Relaxed structures from a DFT study of C on Si's site next to vanadium (V, which isn't a vacancy) on Si's site in SiC (P63mc)

They can include metastable forms and reference structures, such as a clean host or a free molecule. Learned potentials proposed many of the starting structures, and made any amorphous part.

A periodic cell (C201Si198V, charge +1), relaxed in r2SCAN:
400
Lattice="15.3893 0 0 -7.6947 13.3275 0 0 0 20.1545" pbc="T T T"
Si 0 0 -0.002
Si 9.232 0 0
Si 12.311 0 0.001
Si -1.539 2.666 -0.001
Si 7.693 2.665 -0.002
Si 10.772 2.665 0.001
Si -3.078 5.331 0.001
Si 0 5.331 0
Si 3.077 5.331 0.001
Si 6.154 5.33 0
Si 9.233 5.331 0.001
Si -4.617 7.997 -0.001
Si -1.539 7.997 0
Si 1.538 7.997 0.001
Si 4.616 7.996 0.002
Si 7.694 7.996 0.001
Si -6.156 10.662 -0.002
Si -0.001 10.662 0.001
Si 3.077 10.662 0.002
Si 6.155 10.662 0.001
C 0 0.001 1.887
C 3.078 0 1.886
C 6.155 0.001 1.887
C 9.233 0 1.89
C 12.312 0 1.89
C -1.538 2.665 1.889
C 1.539 2.665 1.887
C 4.617 2.665 1.887
C 7.694 2.665 1.888
C 10.772 2.666 1.889
C -3.078 5.331 1.889
C 0 5.331 1.89
C 3.078 5.33 1.891
C 6.155 5.331 1.89
C 9.233 5.331 1.889
C -4.617 7.998 1.889
C -1.539 7.998 1.89
C 1.539 7.997 1.89
C 4.617 7.997 1.891
C 7.695 7.998 1.89
C -6.155 10.662 1.887
C -3.078 10.662 1.887
C -0.001 10.663 1.891
C 3.078 10.663 1.891
C 6.157 10.663 1.891
Si 0.001 1.777 2.519
Si 3.078 1.779 2.516
Si 6.155 1.777 2.519
Si 9.233 1.777 2.519
Si 12.312 1.778 2.519
Si -1.539 4.443 2.519
Si 1.539 4.441 2.521
Si 4.617 4.441 2.521
Si 7.695 4.443 2.519
Si 10.773 4.443 2.519
Si -3.078 7.109 2.519
Si 0 7.108 2.52
Si 3.078 7.108 2.52
Si 6.156 7.108 2.521
Si 9.234 7.108 2.519
Si -4.616 9.775 2.519
Si -1.54 9.775 2.521
Si 1.538 9.774 2.52
Si 4.617 9.774 2.52
Si 7.697 9.775 2.521
Si -6.156 12.439 2.516
Si -3.077 12.439 2.516
Si -0.001 12.44 2.521
Si 3.078 12.44 2.521
Si 6.157 12.441 2.521
C 0.002 1.777 4.417
C 3.079 1.778 4.411
C 6.155 1.777 4.417
C 9.234 1.778 4.415
C 12.313 1.778 4.416
C -1.538 4.443 4.416
C 1.539 4.439 4.42
C 4.618 4.44 4.42
C 7.695 4.443 4.415
C 10.773 4.443 4.415
C -3.078 7.109 4.416
C -0.001 7.108 4.418
C 3.079 7.108 4.417
C 6.158 7.108 4.418
C 9.235 7.109 4.416
C -4.616 9.776 4.417
C -1.542 9.776 4.42
C 1.539 9.775 4.417
C 4.618 9.775 4.417
C 7.699 9.776 4.421
C -6.155 12.44 4.411
C -3.077 12.44 4.411
C -0.002 12.442 4.42
C 3.079 12.441 4.418
C 6.16 12.442 4.421
Si 0.007 0.003 5.042
Si 3.08 0.001 5.021
Si 6.151 0.003 5.043
Si 9.233 0.002 5.039
Si 12.314 0.002 5.039
Si -1.538 2.666 5.037
Si 1.541 2.661 5.043
Si 4.617 2.661 5.043
Si 7.695 2.666 5.037
Si 10.773 2.667 5.037
Si -3.078 5.331 5.037
Si 0 5.33 5.039
Si 3.079 5.33 5.039
Si 6.157 5.33 5.039
Si 9.234 5.331 5.037
Si -4.616 7.997 5.037
Si -1.54 7.998 5.039
Si 1.539 7.997 5.038
Si 4.618 7.997 5.038
Si 7.697 7.998 5.039
Si -6.15 10.667 5.042
Si -3.081 10.667 5.043
Si -0.001 10.664 5.039
Si 3.078 10.663 5.038
Si 6.158 10.664 5.038
C 0.016 0.004 6.942
C 3.081 0.002 6.899
C 6.145 0.003 6.941
C 9.232 0.003 6.931
C 12.317 0.003 6.932
C -1.536 2.665 6.928
C 1.545 2.655 6.941
C 4.614 2.655 6.941
C 7.694 2.666 6.927
C 10.774 2.667 6.928
C -3.077 5.332 6.928
C 0.001 5.328 6.931
C 3.079 5.33 6.929
C 6.157 5.328 6.931
C 9.235 5.332 6.928
C -4.616 8 6.928
C -1.541 8 6.931
C 1.539 7.997 6.929
C 4.619 7.997 6.929
C 7.7 8.001 6.932
C -6.145 10.674 6.942
C -3.084 10.673 6.941
C 0 10.664 6.929
C 3.079 10.664 6.929
C 6.158 10.664 6.929
Si 1.578 0.873 7.575
Si 4.586 0.871 7.575
Si 7.687 0.89 7.557
Si 10.774 0.891 7.557
Si 13.862 0.89 7.554
Si 0.006 3.547 7.557
Si 6.153 3.547 7.557
Si 3.08 3.555 7.56
Si 9.233 3.554 7.556
Si 12.313 3.554 7.556
Si -1.539 6.22 7.557
Si 1.54 6.22 7.557
Si 4.618 6.219 7.557
Si 7.697 6.22 7.557
Si 10.773 6.222 7.556
Si -3.081 8.894 7.557
Si 0 8.886 7.557
Si 3.078 8.886 7.557
Si 6.157 8.886 7.556
Si 9.241 8.895 7.554
Si -4.611 11.593 7.575
Si -1.537 11.552 7.56
Si 1.539 11.552 7.557
Si 4.618 11.552 7.556
Si 7.695 11.551 7.554
C 1.72 0.793 9.509
C 4.451 0.793 9.506
C 7.66 0.888 9.453
C 10.776 0.888 9.455
C 13.892 0.887 9.457
C 0.021 3.525 9.454
C 6.137 3.525 9.453
C 3.079 3.559 9.456
C 9.231 3.553 9.454
C 12.317 3.551 9.454
C -1.538 6.221 9.454
C 1.54 6.219 9.453
C 4.617 6.219 9.453
C 7.696 6.223 9.455
C 10.773 6.226 9.454
C -3.093 8.919 9.454
C 0 8.887 9.453
C 3.079 8.886 9.454
C 6.158 8.888 9.454
C 9.252 8.922 9.457
C -1.534 11.549 9.456
C 7.691 11.549 9.453
C 1.539 11.552 9.453
C 4.62 11.551 9.454
C -4.61 11.756 9.509
C 3.089 0.007 10.046
Si 9.221 0 10.073
Si 1.577 2.634 10.076
Si 4.583 2.631 10.075
Si -1.529 2.664 10.074
Si 7.688 2.662 10.075
Si 10.773 2.666 10.076
Si -3.077 5.332 10.074
Si 0.008 5.322 10.074
Si 3.078 5.333 10.076
Si 6.149 5.321 10.073
Si 9.234 5.332 10.076
Si -4.613 8.006 10.074
Si -1.543 8.008 10.074
Si 1.538 7.996 10.075
Si 4.617 7.996 10.075
Si 7.7 8.009 10.074
Si -6.136 10.723 10.054
Si -3.087 10.711 10.076
Si 0.002 10.662 10.076
Si 3.077 10.663 10.075
Si 6.152 10.66 10.074
Si -7.632 13.314 10.054
Si -1.586 13.316 10.075
Si 4.63 13.326 10.074
C 3.106 0.017 11.713
C 6.156 0.001 11.96
C 9.23 0.002 11.962
C 12.311 0.001 11.964
C 15.367 0.01 11.962
C -1.54 2.667 11.965
C 1.537 2.67 11.963
C 4.617 2.666 11.96
C 7.693 2.665 11.964
C 10.772 2.665 11.965
C 0 5.33 11.964
C 3.077 5.332 11.964
C 6.155 5.327 11.962
C 9.233 5.331 11.965
C 12.31 5.33 11.964
C -4.617 7.996 11.965
C -1.54 7.997 11.964
C 1.538 7.997 11.965
C 4.616 7.995 11.965
C 7.695 7.997 11.964
C 9.23 10.638 11.962
C -3.075 10.659 11.963
C 0.001 10.662 11.964
C 3.076 10.662 11.965
C 6.15 10.659 11.966
Si 0 1.802 12.605
Si 3.075 1.781 12.552
Si 6.157 1.778 12.592
Si 9.232 1.778 12.596
Si 12.308 1.779 12.598
Si -1.539 4.447 12.598
Si 4.614 4.446 12.594
Si 7.695 4.441 12.596
Si 10.771 4.442 12.597
Si 1.54 4.451 12.595
Si -3.074 7.106 12.598
Si 0 7.108 12.594
Si 3.076 7.108 12.597
Si 6.151 7.104 12.595
Si 9.233 7.105 12.598
Si -4.595 9.762 12.605
Si -1.532 9.771 12.595
Si 1.538 9.772 12.597
Si 4.607 9.768 12.598
Si 7.67 9.763 12.607
Si -3.076 12.435 12.552
Si 0.001 12.436 12.594
Si 3.072 12.437 12.595
Si 6.134 12.423 12.607
V -6.126 12.456 12.559
C -0.005 1.781 14.49
C 3.076 1.763 14.458
C 6.156 1.777 14.485
C 9.232 1.777 14.491
C 12.31 1.777 14.492
C -1.54 4.444 14.491
C 1.539 4.441 14.489
C 4.614 4.441 14.488
C 7.693 4.442 14.491
C 10.772 4.442 14.492
C -3.078 7.107 14.491
C -0.001 7.108 14.49
C 3.076 7.107 14.491
C 6.153 7.106 14.49
C 9.232 7.107 14.492
C -4.616 9.767 14.49
C -1.541 9.775 14.489
C 1.537 9.773 14.491
C 4.614 9.772 14.492
C 7.69 9.769 14.493
C -6.151 12.442 14.486
C -3.091 12.445 14.458
C -0.003 12.438 14.488
C 3.074 12.438 14.49
C 6.149 12.437 14.493
Si 3.099 0.012 15.113
Si 6.155 0.002 15.103
Si 9.231 0.001 15.115
Si 12.301 0.002 15.119
Si 15.366 0.012 15.112
Si 1.54 2.666 15.107
Si 4.618 2.664 15.103
Si 7.695 2.666 15.114
Si 10.769 2.666 15.117
Si 13.842 2.671 15.119
Si -0.001 5.332 15.116
Si 3.077 5.331 15.116
Si 6.154 5.329 15.115
Si 9.232 5.328 15.117
Si 12.31 5.33 15.117
Si -1.539 7.996 15.116
Si 1.538 7.996 15.116
Si 4.614 7.994 15.117
Si 7.691 7.987 15.119
Si 10.773 7.987 15.119
Si 9.232 10.636 15.112
Si -3.077 10.663 15.107
Si 0 10.662 15.116
Si 3.074 10.661 15.117
Si 6.148 10.658 15.122
C 0 -0.001 16.996
C 3.076 -0.001 16.995
C 9.232 -0.001 17.003
C 12.309 -0.001 17.005
C -1.54 2.666 17.004
C 1.541 2.664 16.995
C 4.612 2.663 16.993
C 7.692 2.665 17.002
C 10.771 2.665 17.005
C -3.079 5.331 17.005
C 0 5.331 17.003
C 3.077 5.331 17.003
C 6.154 5.33 17.003
C 9.232 5.33 17.005
C -4.617 7.996 17.004
C -1.539 7.997 17.003
C 1.538 7.996 17.004
C 4.616 7.996 17.005
C 7.693 7.995 17.005
C -6.157 10.663 16.996
C -3.079 10.665 16.995
C -0.001 10.662 17.003
C 3.076 10.662 17.005
C 6.153 10.661 17.005
C -1.543 13.325 16.993
Si 1.538 0.89 17.631
Si 4.618 0.89 17.631
Si 7.693 0.888 17.632
Si 10.769 0.889 17.637
Si 13.846 0.89 17.635
Si 0 3.555 17.633
Si 3.078 3.555 17.632
Si 6.154 3.553 17.632
Si 9.232 3.553 17.636
Si 12.309 3.555 17.637
Si -1.54 6.22 17.636
Si 1.538 6.22 17.636
Si 4.615 6.219 17.637
Si 7.693 6.217 17.637
Si 10.772 6.218 17.637
Si -3.077 8.885 17.633
Si 0 8.885 17.636
Si 3.076 8.884 17.637
Si 6.153 8.883 17.638
Si 9.232 8.881 17.635
Si -4.616 11.549 17.631
Si 7.692 11.549 17.634
Si -1.539 11.551 17.632
Si 1.537 11.55 17.637
Si 4.613 11.55 17.638
C 1.538 0.888 19.525
C 4.616 0.888 19.525
C 7.693 0.888 19.527
C 10.771 0.888 19.531
C 13.85 0.888 19.528
C 0.001 3.554 19.527
C 3.077 3.553 19.527
C 6.154 3.553 19.527
C 9.232 3.554 19.531
C 12.311 3.554 19.531
C -1.539 6.22 19.531
C 1.539 6.219 19.531
C 4.616 6.219 19.531
C 7.693 6.219 19.531
C 10.772 6.22 19.531
C -3.078 8.886 19.527
C 0 8.885 19.531
C 3.077 8.885 19.532
C 6.155 8.885 19.532
C 9.233 8.886 19.528
C -4.618 11.551 19.525
C -1.54 11.551 19.527
C 1.538 11.55 19.531
C 4.616 11.55 19.532
C 7.694 11.551 19.527
Si 3.077 0 20.151
Si 6.155 0 20.152
Si 1.539 2.666 20.152
Si 4.616 2.666 20.152
Si -3.078 10.662 20.152

A periodic cell (C201Si198V, net moment 1 μB), relaxed in r2SCAN:
400
Lattice="15.3893 0 0 -7.6947 13.3275 0 0 0 20.1545" pbc="T T T"
Si 9.232 0 0
Si 12.312 0 0
Si -1.538 2.665 -0.001
Si 1.539 2.665 -0.001
Si 4.616 2.665 -0.001
Si 7.693 2.665 -0.001
Si 10.772 2.666 0
Si -3.078 5.332 0
Si 0 5.331 0
Si 3.077 5.33 0.001
Si 6.154 5.33 0
Si 9.233 5.332 0
Si -1.539 7.998 -0.001
Si 1.538 7.997 0.001
Si 4.616 7.996 0.001
Si 7.694 7.997 0
Si -0.001 10.664 0
Si 3.078 10.662 0
Si 6.156 10.663 0
C 0 0 1.888
C 3.078 0 1.889
C 6.155 0 1.89
C 9.232 -0.001 1.891
C 12.312 0 1.89
C -1.538 2.665 1.89
C 1.538 2.665 1.889
C 4.616 2.664 1.89
C 7.693 2.664 1.89
C 10.772 2.665 1.89
C -3.078 5.331 1.89
C 0 5.33 1.891
C 3.077 5.329 1.893
C 6.154 5.33 1.891
C 9.233 5.331 1.889
C -4.617 7.997 1.888
C -1.54 7.997 1.89
C 1.538 7.996 1.89
C 4.617 7.996 1.891
C 7.694 7.997 1.891
C -6.156 10.662 1.887
C -3.079 10.663 1.889
C -0.002 10.663 1.892
C 3.078 10.662 1.89
C 6.157 10.662 1.891
Si 0 1.776 2.522
Si 3.077 1.777 2.52
Si 6.154 1.775 2.523
Si 9.233 1.777 2.52
Si 12.312 1.777 2.52
Si -1.539 4.442 2.521
Si 1.538 4.44 2.524
Si 4.616 4.439 2.524
Si 7.694 4.442 2.52
Si 10.772 4.442 2.52
Si -3.079 7.108 2.52
Si -0.001 7.107 2.521
Si 3.078 7.106 2.522
Si 6.156 7.107 2.522
Si 9.233 7.108 2.52
Si -4.618 9.774 2.519
Si -1.541 9.774 2.522
Si 1.539 9.773 2.52
Si 4.617 9.773 2.521
Si 7.696 9.774 2.523
Si -6.157 12.438 2.519
Si -3.077 12.439 2.521
Si -0.003 12.441 2.525
Si 3.078 12.439 2.52
Si 6.157 12.439 2.523
C 0 1.775 4.42
C 3.076 1.776 4.416
C 6.154 1.775 4.423
C 9.234 1.776 4.416
C 12.312 1.776 4.417
C -1.54 4.441 4.417
C 1.538 4.437 4.423
C 4.616 4.436 4.423
C 7.695 4.442 4.415
C 10.772 4.442 4.416
C -3.079 7.108 4.416
C -0.002 7.107 4.418
C 3.078 7.105 4.418
C 6.156 7.105 4.419
C 9.233 7.107 4.415
C -4.619 9.774 4.416
C -1.544 9.775 4.42
C 1.54 9.772 4.414
C 4.618 9.772 4.417
C 7.697 9.774 4.421
C -6.157 12.438 4.414
C -3.078 12.44 4.419
C -0.005 12.442 4.426
C 3.079 12.438 4.417
C 6.159 12.439 4.421
Si 0.005 0 5.048
Si 3.074 -0.001 5.03
Si 9.235 0 5.04
Si 12.313 -0.001 5.041
Si -1.539 2.664 5.04
Si 7.695 2.666 5.038
Si 10.773 2.665 5.04
Si -3.078 5.331 5.039
Si -0.001 5.329 5.042
Si 3.077 5.327 5.043
Si 6.156 5.327 5.043
Si 9.234 5.331 5.039
Si -4.618 7.997 5.039
Si -1.541 7.997 5.042
Si 1.539 7.995 5.039
Si 4.617 7.994 5.04
Si 7.696 7.996 5.042
Si -6.153 10.665 5.048
Si -3.087 10.664 5.044
Si 0.001 10.66 5.037
Si 3.079 10.66 5.039
Si 6.157 10.661 5.042
Si 6.149 0.004 5.057
Si 1.539 2.658 5.05
Si 4.614 2.657 5.05
C 0.01 0 6.943
C 12.317 -0.001 6.931
C 4.61 2.65 6.948
C -1.538 2.664 6.929
C 1.541 2.65 6.947
C 7.695 2.667 6.925
C 10.773 2.665 6.93
C -3.078 5.331 6.929
C 0 5.327 6.933
C 3.077 5.326 6.932
C 6.155 5.323 6.934
C 9.234 5.331 6.928
C -4.619 7.998 6.927
C -1.543 7.999 6.932
C 1.54 7.993 6.928
C 4.618 7.993 6.93
C 7.697 7.996 6.932
C -6.15 10.67 6.944
C -3.095 10.669 6.936
C 0.005 10.657 6.921
C 3.08 10.66 6.929
C 6.157 10.66 6.93
C -4.625 13.325 6.906
C 1.543 13.326 6.929
C 6.143 0.003 6.972
Si 1.564 0.866 7.592
Si 4.563 0.87 7.597
Si 7.706 0.897 7.56
Si 10.779 0.887 7.562
Si 13.859 0.887 7.561
Si 0.003 3.545 7.562
Si 6.151 3.54 7.562
Si 3.075 3.551 7.569
Si 9.235 3.555 7.56
Si 12.313 3.554 7.559
Si -1.54 6.22 7.56
Si 1.539 6.216 7.56
Si 4.617 6.215 7.561
Si 7.695 6.217 7.56
Si 10.772 6.222 7.558
Si -3.086 8.893 7.56
Si 0.002 8.882 7.559
Si 3.079 8.882 7.559
Si 6.156 8.883 7.56
Si 9.237 8.891 7.561
Si -1.539 11.528 7.55
Si 1.541 11.548 7.559
Si 4.619 11.549 7.56
Si 7.693 11.549 7.566
Si -4.622 11.589 7.589
C 7.771 0.924 9.436
C -1.53 11.471 9.415
C 1.677 0.788 9.524
C 4.337 0.799 9.519
C 10.799 0.887 9.457
C 13.885 0.887 9.455
C 0.016 3.527 9.456
C 6.135 3.511 9.456
C 3.07 3.561 9.461
C 9.24 3.565 9.456
C 12.318 3.555 9.455
C -1.539 6.222 9.455
C 1.539 6.215 9.455
C 4.617 6.213 9.456
C 7.693 6.216 9.456
C 10.774 6.227 9.454
C -3.1 8.914 9.454
C 0.007 8.876 9.454
C 3.081 8.88 9.455
C 6.156 8.883 9.455
C 9.246 8.914 9.456
C 1.545 11.545 9.454
C 4.621 11.548 9.456
C 7.686 11.546 9.459
C -4.632 11.747 9.521
V 6.105 0.015 10.008
C 3.035 0.004 10.082
Si 1.565 2.628 10.086
Si 4.571 2.628 10.092
Si -1.532 2.662 10.079
Si 7.702 2.671 10.082
Si 10.779 2.666 10.078
Si -3.077 5.334 10.077
Si 0.005 5.321 10.077
Si 3.076 5.331 10.082
Si 6.148 5.315 10.079
Si 9.237 5.338 10.08
Si -4.62 8.006 10.079
Si -1.545 8.01 10.076
Si 1.542 7.991 10.079
Si 4.619 7.991 10.078
Si 7.699 8.005 10.078
Si -6.149 10.708 10.085
Si -3.101 10.712 10.086
Si 0.009 10.653 10.081
Si 3.083 10.658 10.078
Si 6.155 10.658 10.08
Si -7.658 13.313 10.088
Si 1.562 13.322 10.083
Si 4.64 13.324 10.08
C 3.062 0.002 11.763
C 6.161 0.022 11.993
C 9.24 0 11.97
C 12.316 -0.001 11.968
C -1.539 2.666 11.967
C 1.535 2.668 11.966
C 4.612 2.672 11.97
C 7.699 2.673 11.969
C 10.774 2.667 11.967
C -3.078 5.333 11.967
C -0.001 5.331 11.965
C 3.076 5.334 11.969
C 6.155 5.328 11.967
C 9.236 5.336 11.968
C -4.617 8 11.967
C -1.541 8.001 11.964
C 1.539 7.997 11.967
C 4.617 7.995 11.967
C 7.696 7.998 11.966
C -3.078 10.666 11.963
C 0.001 10.662 11.966
C 3.079 10.661 11.967
C 6.154 10.66 11.968
C 9.23 10.662 11.966
C 7.689 13.326 11.968
Si 3.073 1.76 12.547
Si -6.146 12.448 12.549
Si -3.097 12.455 12.532
Si -0.002 1.776 12.594
Si 6.155 1.792 12.598
Si 9.235 1.778 12.598
Si 12.312 1.777 12.597
Si -1.54 4.443 12.596
Si 1.538 4.443 12.596
Si 4.612 4.445 12.598
Si 7.698 4.447 12.599
Si 10.773 4.444 12.598
Si -3.079 7.111 12.596
Si -0.002 7.11 12.594
Si 3.077 7.109 12.599
Si 6.156 7.107 12.595
Si 9.235 7.111 12.598
Si -4.618 9.777 12.593
Si -1.539 9.779 12.593
Si 1.54 9.774 12.598
Si 4.617 9.772 12.599
Si 7.694 9.775 12.596
Si 0 12.441 12.588
Si 3.082 12.438 12.599
Si 6.156 12.436 12.599
C -0.002 1.778 14.488
C 3.077 1.764 14.46
C 6.157 1.789 14.493
C 9.234 1.779 14.493
C 12.311 1.777 14.493
C -1.539 4.444 14.492
C 1.539 4.442 14.491
C 4.614 4.444 14.492
C 7.696 4.446 14.494
C 10.773 4.444 14.493
C -3.078 7.11 14.491
C -0.001 7.11 14.49
C 3.077 7.109 14.494
C 6.156 7.109 14.492
C 9.234 7.11 14.493
C -4.617 9.774 14.486
C -1.54 9.778 14.488
C 1.539 9.775 14.493
C 4.617 9.773 14.494
C 7.695 9.775 14.491
C -6.144 12.448 14.46
C 0.001 12.441 14.489
C 3.08 12.439 14.494
C 6.157 12.438 14.493
C -3.094 12.451 14.453
Si 0.005 0.001 15.103
Si 3.077 0.002 15.103
Si 6.15 0.005 15.094
Si 9.233 0.001 15.114
Si 12.313 0 15.116
Si -1.539 2.666 15.114
Si 1.541 2.661 15.102
Si 4.613 2.664 15.104
Si 7.695 2.67 15.117
Si 10.773 2.666 15.116
Si -3.078 5.333 15.115
Si 0 5.332 15.114
Si 3.077 5.332 15.116
Si 6.155 5.332 15.116
Si 9.234 5.334 15.116
Si -4.616 7.999 15.114
Si -1.54 8 15.113
Si 1.538 7.998 15.116
Si 4.617 7.997 15.116
Si 7.695 7.998 15.115
Si -6.153 10.668 15.102
Si -3.081 10.671 15.097
Si -0.001 10.665 15.113
Si 3.078 10.663 15.117
Si 6.156 10.662 15.116
C 0.003 -0.001 16.996
C 3.078 0.001 16.995
C 6.152 0 16.991
C 9.233 0.001 17.004
C 12.312 0 17.005
C -1.538 2.666 17.003
C 1.541 2.664 16.995
C 4.612 2.665 16.997
C 7.695 2.667 17.005
C 10.772 2.666 17.006
C -3.078 5.332 17.005
C 0 5.332 17.004
C 3.077 5.332 17.005
C 6.155 5.332 17.005
C 9.234 5.332 17.006
C -4.617 7.999 17.003
C -1.539 7.999 17.003
C 1.538 7.997 17.005
C 4.617 7.997 17.006
C 7.694 7.998 17.004
C -6.156 10.667 16.995
C -3.078 10.668 16.993
C -0.001 10.664 17.003
C 3.078 10.663 17.006
C 6.155 10.662 17.005
Si 1.54 0.889 17.629
Si 4.615 0.889 17.628
Si 7.692 0.888 17.63
Si 10.772 0.889 17.636
Si 13.852 0.888 17.632
Si 0.002 3.554 17.631
Si 3.077 3.554 17.632
Si 6.153 3.554 17.632
Si 9.233 3.555 17.636
Si 12.312 3.555 17.635
Si -1.539 6.221 17.635
Si 1.539 6.22 17.636
Si 4.616 6.22 17.636
Si 7.694 6.22 17.636
Si 10.773 6.222 17.635
Si -3.078 8.89 17.629
Si -0.001 8.887 17.635
Si 3.077 8.885 17.636
Si 6.155 8.886 17.636
Si 9.233 8.888 17.631
Si -4.617 11.553 17.628
Si -1.54 11.554 17.629
Si 1.538 11.551 17.635
Si 4.617 11.551 17.636
Si 7.695 11.552 17.631
C 1.539 0.889 19.527
C 4.616 0.889 19.527
C 7.693 0.888 19.528
C 10.772 0.888 19.532
C 13.851 0.888 19.529
C 0.001 3.554 19.529
C 3.077 3.554 19.53
C 6.154 3.554 19.529
C 9.233 3.554 19.532
C 12.312 3.554 19.531
C -1.539 6.221 19.531
C 1.539 6.22 19.532
C 4.616 6.219 19.533
C 7.694 6.22 19.532
C 10.772 6.221 19.531
C -3.078 8.888 19.527
C 0 8.886 19.532
C 3.078 8.885 19.532
C 6.155 8.885 19.532
C 9.233 8.887 19.528
C -4.617 11.551 19.526
C -1.54 11.552 19.528
C 1.538 11.551 19.532
C 4.617 11.551 19.532
C 7.695 11.551 19.528
Si 0 0 20.152
Si 3.078 0 20.152
Si 6.155 0 20.152
Si -4.617 7.998 20.152
Si -6.156 10.663 20.152
Si -3.079 10.664 20.152
